LaPdAs2 [R-3m] by PET-MAD-S 1.6 (machine-learned potential) (remark: doubtful: it relaxed to a cell whose proportions differ from the given one's by over 8%; without LO-TO splitting) -> highest zone-center phonon 144 cm⁻¹
double perovskite NbAlSr₂O₆, +2% biaxial strain in (001), no Poisson relaxation by DFT-PBEsol -> energy relative to the unstrained cell 11.09 meV/atom, mean in-plane stress, positive in tension 7.575 GPa
NiLa₂Te [R3̄m, no. 166] by DFT (r2SCAN) -> density 6.440 g/cm³, mean distance to the nearest neighbour 3.028 Å, lattice constant a 4.232 Å, lattice constant c 23.15 Å, mean distance from the Ni site to its 6 nearest neighbours 2.934 Å
MgCa2F6 [P-31m], -3% uniaxial strain along [0001] by N12-SX -> calculated smallest direct gap 9.178 eV